1. TiTaTe4 (space group P-3m1): r2SCAN+rVV10 magnetic moment per atom 0.0 μB per atom
2. LiVS2 (space group P-3m1): PBE highest magnetic moment on any atom 1.42 μ_B, Js 0.00 T, Fermi-level spin polarization magnitude 0.0 %
3. HfMn3RuRh3 (space group R-3m): r2SCAN ρ_calc 10.65 g/cm³, cohesive energy per atom 5.37 eV per atom, D(EF) 0.714 per eV per atom
4. NiF (space group I-4m2): r2SCAN volume 11 Å³ per atom
5. Ca2Cl3F (space group P42/mcm): r2SCAN+rVV10 ρ_calc 2.61 g/cm³, energy above the convex hull of competing phases 182 meV per atom, cohesive energy per atom 4.56 eV per atom
6. BaIn2SiS6 (space group P1): r2SCAN+rVV10 phonon frequency with the largest IR intensity 531 cm^-1, integrated intensity of the strongest infrared band 502 km/mol per formula unit, total IR intensity per unit volume 14.09 km/mol per Å³, fraction of the total IR intensity in the strongest line 14 %, ω_max(Γ) without LO-TO splitting 538 cm^-1
7. LaBe2H7 (space group Pa-3): r2SCAN E_f -0.3 eV per atom
8. BaP2N4 (space group P-62m): r2SCAN E_f -1.0 eV per atom